First-principles data

* RuCoNiAl3 in P3m1, no. 156: HSE12s calculated Eg 0.00 eV
* C2HgN2S2 in P2_1/c, no. 14: rVV10 calculated smallest valence-to-conduction band gap at the same k-point 2.262 eV
* Mo2VC2 in R-3m, on the lattice of Ta2VC2: MS1 average DOS within approximately ±0.2 eV of the Fermi level 0.673 states/eV per atom
* chalcopyrite MgSiN2, +1.5% axial strain in the [110] direction: GAM E_strained − E_unstrained 1.500 meV per atom, uniaxial stress (tension positive) 3.097 GPa